We ran r2SCAN on the (001) surface of Co2Ni in I41/amd (5.2 Å film) and found that its E_vac − EF is 4.57 eV. We ran N12 on the monoclinic calcium magnesium selenide CaMg5Se6 (010) surface in C2/m (17.6 Å thick film) and found that its electron affinity χ is 3.79 eV. We ran PBEsol on monoclinic intermetallic Y3Pd4Ga4 in C2/m and found that its density of electronic states g(E) within roughly 0.4 eV on either side of the Fermi level is 0.549 states/eV per atom. We ran MACE-MPA-0+D3(BJ) (machine-learned potential) on rhombohedral ScCuOS in R-3m and found that its volume is 13.3 Å³ per atom.